Task: estimate the DFT-PBEsol result for ZrO<sub>2</sub>:Sn (6.25 cat%) in the monoclinic P21/c phase (film constrained in plane to the (001) net of the polar phase, biaxially strained by -2%, own lowest-energy orientation, alloy modeled by one Zr<sub>30</sub>Sn<sub>2</sub>O<sub>64</sub> SQS) (remark: not checked against measurements).
Answer: mean strain-clamped static permittivity, electronic plus ionic 19.5, clamped static out-of-plane κ for the long axis along the film normal and the 2-fold axis in the film plane 16.5, one third of the trace of the optical dielectric tensor 5.31, smallest principal static relative permittivity, strain-clamped 16.2, median principal value of the static relative permittivity tensor, constant strain 20.5 and largest principal static relative permittivity ε^S 21.8

Q: What does binary-encounter-Bethe (BEB) theory on G0W0 levels//ωB97X-D3(BJ) give for gaseous acac (name: the neutral radical of the acetylacetonato ligand) (remark: not checked against measurements)?
A: The electron-impact total ionization cross section (TICS) at 100 eV is 14.7 Å², the electron-impact total ionization cross section (TICS) at 200 eV is 12.1 Å², the electron-impact total ionization cross section (TICS) at 500 eV is 7.28 Å² and the electron-impact total ionization cross section (TICS) at 1000 eV is 4.46 Å².

Q: What does HSE06 on r2SCAN geometries give for an O atom (bonded to 1 Ga and 2 Zn; 3.11 Å from the defect) at an O vacancy (charge 0; the missing O was bonded to 3 Ga; nearest metals Ga at 1.5 Å, Ga at 1.7 Å, Ga at 2.9 Å, Ga at 3.0 Å and Zn at 3.5 Å) in amorphous Ga-Zn oxide (Ga:Zn = 5:1) (remark: such values missed their lab check; a learned potential made the glass; the sign means little, as η is near 1)?
A: The ¹⁷O QCC (C_Q) is -5.63 MHz.

Task: estimate the PBEsol on HSE06 geometries result for Au on C's site in C (Fd-3m) (charge -2, spin 1/2, about Cs symmetry, nucleus: C with 4 C at 1.49 to 1.57 Å, 1.49 Å from the atom with the most spin, mean of 2 alike).
Answer: ¹³C isotropic hyperfine parameter a<sub>iso</sub> -11.8 MHz, dipolar ¹³C hyperfine coupling constant T (A∥ = a<sub>iso</sub> + 2T) -0.64 MHz and integrated spin magnetization in the atom's Voronoi volume 0.004 electrons

Q: What does harmonic transition-state theory on optB88-vdW//rev-vdW-DF2 give for HCHO* → HCO* + H*, Al/Cu-terminated θ-CuAl<sub>2</sub>(101) (remark: the same calculation in rev-vdW-DF2 missed its lab check on barriers; the surface itself rearranges)?
A: The base-10 logarithm of the per-site reverse rate constant in s⁻¹ at 300 °C and unit coverages is 8.4.

Task: estimate the rev-vdW-DF2//r2SCAN+rVV10 result for the ligand transfer F* + TiCl4 → Cl* + TiFCl3, which hands Cl to a top Al atom (originally bonded to 2 O and 2 F) on fluorinated (0001)-oriented alpha-phase Al<sub>2</sub>O<sub>3</sub>, fluorine areal density 10.2×10¹⁴ cm⁻² (1.37 nm² surface cell) (remark: r2SCAN+rVV10 missed its lab check on barriers; a higher saddle may lie on the way; a lower path may exist; a more strongly bound state lies off this path; the starting site has a lower form).
Answer: overall activation barrier including product desorption (maximum energy increase from any state to a subsequent one) 0.70 eV

Task: estimate the B3LYP-D4/C-PCM result for the second transition state in the aqueous cleavage of the Si-Si bond of Si(SiH<sub>3</sub>)(OH)<sub>2</sub>-SiH<sub>3</sub> (a cluster model of silicon) by HF (1 further explicit water, etchant at 1 mol/L, associative path; at this point: Si-Si breaks and H transfer).
Answer: r(Si–Si_leaving) 3.396 Å and imaginary-mode frequency ν<sub>i</sub> (magnitude) 71 cm⁻¹

Q: What does DFT-r2SCAN give for a pair made of a N atom occupying an O lattice site and a Si atom occupying an In lattice site (NO–SiIn) in c-In<sub>2</sub>O<sub>3</sub> (charge +4, C1 symmetry, local vibrational mode: the highest of 6 found about its light atoms, shared by the defect's Si and N) (remark: the defect has a further local mode, which wasn't calculated)?
A: The fraction of the mode's kinetic energy localized on the defect's N atom is 0.63, the fraction of the mode's kinetic energy localized on the defect's Si atom is 0.13, the modal KE fraction (O neighbour, 1.44 Å from defect N) is 0.12, the modal KE fraction (O neighbour, 1.49 Å from defect N) is 0.07, the modal KE fraction (O neighbour, 1.61 Å from defect Si) is 0.05 and the angle of the mode eigenvector to a ⟨110⟩ axis at the defect's nitrogen atom is 11 degrees.

Q: What does r2SCAN molecular dynamics give for one impact of a neutral 35 eV Ar atom on m-HfO<sub>2</sub>(-111) fluorinated to 18.3 F atoms/nm² (incident normally, aim point 0.1 Å from the uppermost atom, F, path passing F 1.8 Å above the top at 0.08 Å and Hf at the top at 0.69 Å, slab at 0 K, depth is distance below the host's highest atom, negative above it) (remark: the total energy wasn't well conserved; one trajectory, not a mean)?
A: The kinetic energy of the impinging particle at a simulation time of 82.7 fs is 0.24 eV, the kinetic energy of the impinging particle at a simulation time of 124 fs is 0.25 eV and the kinetic energy of the impinging particle at a simulation time of 166 fs is 0.24 eV.

Q: What does HSE06-D3(BJ)//r2SCAN+rVV10 give for the reaction InMe2* → InMe* + Me* (further dissociation; following InMe3 → InMe2* + Me*; the grafted In is bonded to two Ge of the surface) on bare p(2×2) reconstruction of Ge(100), dimers buckled (1.28 nm² surface cell) (remark: not checked against measurements)?
A: The activation energy barrier (E<sub>a</sub>) is 0.34 eV and the reverse barrier is 1.06 eV.

Q: What does DFT-r2SCAN give for an O atom (bonded to 2 In and 1 Zn; to 2 In and 2 Zn without the defect; 3.45 Å from the defect) at interstitial H (charge -1; as a hydroxyl; nearest metals Zn at 2.3 Å, In at 2.5 Å, In at 2.7 Å, In at 2.8 Å and In at 2.9 Å) in a-InZnO (In:Zn = 2:1) (remark: such values missed their lab check; a learned potential made the glass; it may ionize in a larger cell; metals trap two of the electrons, and in HSE06 such forms are almost never as stable as charge +1)?
A: The ¹⁷O QCC (C_Q) is 5.08 MHz and the EFG tensor asymmetry is 0.44.

Task: estimate the TASK result for oxygen interstitial close to the amorphous HfO<sub>2</sub>/amorphous In<sub>3</sub>GaZn<sub>2</sub>O<sub>8</sub> interface (within amorphous In<sub>3</sub>GaZn<sub>2</sub>O<sub>8</sub>, 5.4 Å off interface 2, attached to 2 O in charge state q = +2, to 2 In and 1 Zn in charge state q = -2) (remark: one site in one model; shallow levels aren't counted; includes a wider rearrangement of the stack; the defect moves or rebonds away from this site; its depth differs with its charge).
Answer: stable charge state q at E<sub>F</sub> = E<sub>V</sub> (amorphous In<sub>3</sub>GaZn<sub>2</sub>O<sub>8</sub>) 0.00 e and equilibrium charge state at E<sub>F</sub> = E<sub>C</sub> in a-In<sub>3</sub>GaZn<sub>2</sub>O<sub>8</sub> -2 e

Task: estimate the r2SCAN on r2SCAN+rVV10 geometries result for the adsorbed product of the step TiCl4 → TiCl3* + Cl* on adsorbate-free Al (111) facet (0.91 nm⁻² coverage) (remark: the product may have lower forms).
Answer: work function with the adsorbate present 4.82 eV

Task: estimate the LAK on r2SCAN geometries result for an O atom (bonded to 2 In and 1 Ga; to 3 In and 1 Ga without the defect; 3.96 Å from the defect) at an O vacancy holding one H (charge -1; as H on metal; the missing O was bonded to 3 In and 1 Ga; nearest metals Ga at 1.8 Å, In at 2.2 Å, In at 2.4 Å, In at 2.7 Å and Ga at 2.8 Å) in amorphous In-Ga oxide (In:Ga = 1:2) (remark: such values missed their lab check; a learned potential made the glass; metals trap two of the electrons, and in HSE06 such forms are almost never as stable as charge +1; includes a lasting rearrangement of the glass).
Answer: ¹⁷O QCC (C_Q) 5.21 MHz

Q: What does transition-state theory on RPBE//r2SCAN+rVV10 give for the etch step (*N)2SiF2 + HF(g) + H2O(g) → (*N)SiF3 + *NH + H2O(g) (HF breaking the Si-N back bond, with H2O as the proton's relay; once the site has reacted with 1 HF) on NH<sub>2</sub>/NH-terminated a-Si<sub>3</sub>N<sub>4</sub> (4.3 NH<sub>2</sub> nm⁻², 4.3 NH nm⁻²) (at the Si atom initially bonded to two F (1.59, 1.61 Å) and two N (1.73, 1.75 Å), 1.73 Å bond cleaved, 1.16 nm² surface cell) (remark: r2SCAN+rVV10 missed its lab check on barriers; a proton is already shared or passed in the adsorbed state; its edge-sharing tetrahedra may be unusually reactive; one patch of a glass that a learned potential made; one site of one small amorphous model; the surface is metastable, as it has a lower form)?
A: The log10(k/s⁻¹) for barrier crossing from the adsorbed state at 25 °C is -14.7, the log10(k/s⁻¹) for barrier crossing from the adsorbed state at 250 °C is -3.3 and the log10(k/s⁻¹) for barrier crossing from the adsorbed state at 600 °C is 2.7.

Task: estimate the DFT-r2SCAN result for Ge on Si's site next to Mg on Si's site in 4H-SiC (P63mc) (on the hexagonal site of Si and the quasi-cubic site of Si, net spin 3 μB at charge +1 and 2 μB at charge 0) (remark: the pair isn't bound at some charges; this method missed its lab check).
Answer: transition level ε(1+/0) measured from the VBM 0.05 eV and transition level ε(1+/0) measured down from the CBM 2.56 eV

Q: What does PBEsol on r2SCAN geometries give for one impact of a neutral 50 eV Kr atom on Si(100)-(2×1), with one Cl on each dimer atom (incident along the normal, on a line that passes 1.91 Å from Si 1.2 Å below the top and 0.14 Å from Si 2.5 Å below the top, slab at 0 K, at the moment of the greatest force on the projectile) (remark: not checked against measurements; one trajectory, not a mean)?
A: The potential energy U, with U = 0 for the slab at rest and the projectile infinitely far away is 16.86 eV.

Task: estimate the one-shot HSE06 on r2SCAN+rVV10 orbitals and geometries result for a free-standing (101) slab of tetragonal (P42/nmc) ZrO<sub>2</sub> with 6 cation layers (hkl in the 3.6 × 3.6 × 5.2 Å cell setting, 2 H<sub>2</sub>O/45 Å² adsorbed on each face) (remark: not checked against measurements; sensitive to the arrangement of H; the k-mesh can miss a band edge).
Answer: mean ionization potential (IP) of the top and bottom surfaces 7.69 eV, electron affinity E<sub>vac</sub> − E<sub>C</sub> (avg. of both sides) 1.78 eV and computed VBM–CBM gap (counting any surface states) 5.90 eV

Q: What does ωB97X-D3(BJ) give for an intermediate of the gas-phase oxidative addition Rh(EtCp) + H2S → RhH(EtCp)(SH) (triplet spin state, new bonds formed and old bonds not yet broken)?
A: The entropy with respect to the infinitely separated reactants (298 K, 1 bar) is -147.2 J/(mol K), the Hirshfeld fragment charge (first reactant) is -0.03 e and the integrated spin density on the atoms of reactant 1 is 1.87.

Q: What does r2SCAN on r2SCAN+rVV10 geometries give for one Kr atom in amorphous InGaZnO4 (at one cell's lowest site, centred 2.27 Å from the nearest atom of the undisturbed glass, closest contact Kr to Zn 2.65 Å) (remark: not checked against measurements; a learned potential made the glass; bonds of the glass change)?
A: The incorporation energy E<sub>inc</sub> (free-gas reference, negative means bound) is 2.10 eV.

Task: estimate the r2SCAN+rVV10//rev-vdW-DF2 result for the surface reaction SiH<sub>3</sub>Cl* → SiH<sub>3</sub>* + Cl* on silicon-terminated TaSi<sub>2</sub>(10-12) precovered with 3.9 N(CH<sub>3</sub>)<sub>2</sub>/nm² (surface cell area 1.53 nm²) (remark: the same calculation in rev-vdW-DF2 missed its lab check on clean surfaces' barriers; the layer rearranges into a higher form than its reference, and a lower one may exist; it binds differently on the clean surface).
Answer: difference in gas-referenced transition-state energy between the covered and clean surfaces (covered − clean) 1.41 eV

Q: What does r2SCAN+rVV10 give for one N2 molecule in glassy Sc<sub>2</sub>O<sub>3</sub> (most stable site in a single supercell, center 2.39 Å from the nearest unperturbed host atom, shortest guest–host distance d(N–Sc) = 2.44 Å) (remark: not checked against measurements; a learned potential made the glass; for the intact gas, which may also react with the glass)?
A: The incorporation energy E<sub>inc</sub> (free-gas reference, negative means bound) is 1.05 eV and the zero-point vibrational energy (ZPVE) correction to the solution energy is 0.07 eV.

Q: What does rev-vdW-DF2 give for the band of the in-plane vibration of H bonded to three Mo (mixed with the up-and-down vibration of H bonded to three Mo; 2 modes per cell) at the reacting site after the step SiH4 → SiH3* + H* on bare (110)-oriented Mo (cell area 1.1 nm²) (remark: not checked against measurements; the product may have lower forms)?
A: The surface-normal component of the infrared intensity per cell is 0.1 km/mol.

Q: What does PBEsol on HSE06 geometries give for a pair made of a La atom occupying a Hf lattice site and a W atom occupying a Hf lattice site (LaHf–WHf) in HfZrO<sub>4</sub> (Pc) (polar orthorhombic phase, Hf and Zr in alternate (001) planes, charge -2, spin 3/2, about C1 symmetry, nucleus: Zr with 7 O at 2.08 to 2.22 Å, 3.43 Å from the atom with the most spin) (remark: hardly checked against measurements for such a metal; the isotropic part lacks core polarization)?
A: The b(⁹¹Zr) (axial hf coupling, A∥ = a + 2b) is -0.35 MHz.